formula  symmetry  case  theory  result
Au4In3Sn3Sb2  R3m  +1% biaxial strain in the (0001) plane, other dimensions held  PBEsol  DOS near EF (about ±0.4 eV) 0.441 states/eV per atom; strain energy 2.363 meV per atom; average in-plane stress (tensile positive) 1.463 GPa
Rb4O8ICl3  Imm2  -  r2SCAN  cell length a 6.449 angstrom; lattice constant b 15.67 angstrom; cell parameter along the c axis 6.495 angstrom; D_calc 3.558 g cm⁻³; mean nearest-neighbour distance 1.972 angstrom; min. O–1NN distance 1.573 angstrom
Sc5Ag4Si  P4/mmm  -  OFR2  theoretical band gap 0.0 eV
Pt-Ni-In compound PtNi2In4  R-3m  +3% uniaxial strain along [0001]  MACE-MPA-0 (machine-learned potential)  average volume per atom 20 A^3/atom